Calculated properties

Task: estimate the r2SCAN+rVV10 result for CO2 on an initially clean (110) surface of GaAs (coverage 0.74 per nm², intact).
Answer: deformation energy of the surface 0.01 eV, deformation energy of the adsorbate 0.00 eV, interaction energy of the deformed adsorbate and surface -0.33 eV, nonlocal dispersion term of the adsorption energy -0.15 eV, zero-point energy change on adsorption 0.01 eV and highest harmonic wavenumber of the adsorbate 2388 cm-1

Q: What does r2SCAN+rVV10 give for layered hexagonal AlN alloyed with Mg and Hf (16.7% and 16.7% of the cation sublattice, respectively), flat layers imposed (clamped to the wurtzite phase's (0001) plane at +1% biaxial strain, one quasi-random Al32Mg8Hf8N48 cell) (remark: not checked against measurements)?
A: The lattice constant a is 3.268 Å and the lattice constant c is 4.461 Å.

Q: What does G0W0@ωB97X-D3(BJ)//ωB97X-D3(BJ) give for gaseous Ta(OMe)3 (name: trimethoxotantalum) (remark: not checked against measurements)?
A: The binding energy of occupied level 7 (counted from the highest, with levels of like energy grouped) is 16.4 eV, the binding energy of occupied level 8 (counted from the highest, with levels of like energy grouped) is 22.2 eV and the binding energy of occupied level 9 (counted from the highest, with levels of like energy grouped) is 30.5 eV.

Q: What does LC-ωPBE-D3(BJ)/SMD//B3LYP-D4 give for Si-O bond breaking by HF(aq) in SiO2 modeled as a Si(OH)3-OSi(OH)3 cluster (1 further explicit water, etchant at 1 mol/L, associative path) (remark: this method missed its lab check)?
A: The Gibbs energy barrier at 25 °C (largest rise from the reactants or any minimum reached first) is 70.1 kJ/mol and the log10 of the Eyring rate per bond in s⁻¹ (25 °C, 1 mol/L of etchant) is 0.5.

Task: estimate the finite-field PBEsol result for those unreacted O-H bonds that were held in place (2 per cell) around the step O-SiMe3* + Si2Cl6 → O-Si(SiCl3)Cl2* + SiMe3Cl (earlier: SiMe3(NMe2) binds at O-H and loses NMe2 as HNMe2; SiCl3 = trichlorosilyl) on hydroxylated α-cristobalite SiO2(101) (single silanols, 4.9 OH/nm²) (1.6 nm² cell) (remark: not checked against measurements; the product may have lower forms; each bond is taken as a local mode).
Answer: summed infrared intensity of their stretches (after the step, field normal to the surface) 18 km/mol

Task: estimate the harmonic transition-state theory on rev-vdW-DF2 result for the bond-breaking step BH3* → BH2* + hydrogen adatom on molybdenum (110) with a preadsorbed N(CH3)2 density of 2.7 nm⁻² (1.12 nm² cell) (remark: this method missed its lab check on clean surfaces' barriers; any barrier to entering the layer is left out).
Answer: log10 of the reaction probability per collision from the gas (300 °C, if the layer doesn't block it) 0.0

Q: What does HISS give for an H-occupied O vacancy in amorphous In-Ta oxide with In:Ta = 5:1 (mean over sites, Fermi level at the conduction band minimum, against ½O2 and ½H2) (remark: a learned potential made the glass; not checked against measurements; single trapped electrons weren't searched, and may be lower in hybrids; at some sites another trap is over 1 eV lower)?
A: The formation energy (charge -1) is 4.64 eV.

Task: estimate the r2SCAN result for the point defect Cu(Al) in rhombohedral LaAlO3 (space group R-3c) (net spin 2 μB at charge 0 and 1 μB at charge -1) (remark: such values missed their lab check).
Answer: relaxation energy (charge 0, from the geometry of charge -1) 0.90 eV, Huang Rhys factor (charge 0, from the geometry of charge -1) 21, effective phonon energy (charge 0, along the 0/-1 configuration coordinate) 34 meV, relaxation energy (charge -1, from the geometry of charge 0) 0.98 eV, Huang Rhys factor (charge -1, from the geometry of charge 0) 23 and effective phonon energy (charge -1, along the 0/-1 configuration coordinate) 35 meV